Calculated properties

Task: estimate the optB88-vdW//rev-vdW-DF2 result for the reaction MoI4* → MoI3* + I* on Si-terminated tetragonal MoSi2(112) precovered with 19.4 Mo per nm² (1.24 nm² cell) (remark: the same calculation in rev-vdW-DF2 missed its lab check on clean surfaces' barriers; the barrier may be too high, as the path starts above the reactants' lowest state; the surface itself rearranges; the layer rearranges into a lower form than its reference; only an estimate, as no saddle converged; further bonds break past the saddle).
Answer: energy of the transition state relative to the gas-phase reactant -7.96 eV

Q: What does LDA + Kubo-Greenwood on PBEsol geometries give for randomly placed Mo atoms on Cu sites in Cu (Fm-3m) (2.9 per 100 lattice sites, begun with parallel moments, atoms at rest, averaged over directions) (remark: over 15% unsure, as the sampled cells differ; relaxed without spin)?
A: The residual resistivity of one spin channel alone (spin parallel to the starting moments) is 82 μΩ cm and the residual resistivity of one spin channel alone (spin antiparallel to the starting moments) is 82 μΩ cm.

Q: What does DFT-HSE06 give for a complex of a zinc dopant on an aluminum site and a germanium dopant on an aluminum site in alpha-alumina (most stable configuration of each charge state) (remark: its two charges lie on unlike sites or axes; not checked against measurements)?
A: The transition level above valence band (+1/0) is 0.45 eV, the pressure coefficient of the transition level's height above the valence band (+1/0) is 2 meV/GPa and the pressure coefficient of the transition level's depth below the conduction band (+1/0) is 49 meV/GPa.

Q: What does r2SCAN ΔSCF on r2SCAN+rVV10 geometries give for an Al atom (in a molecule with no bond to the surface; bonded to 3 H and N) of intact adsorbed AlH3(NMe3) on OH-terminated α-cristobalite SiO₂(101) bearing 4.9 single Si–OH groups per square nanometer (adsorption density 0.61 nm⁻²) (remark: its lab check passed, but had no case like this; its calibration, in a metal, may not carry over)?
A: The core-level Al 2p3/2 binding energy (from the vacuum level of the adsorbate-free surface, calibrated to one measured line) is 79.32 eV.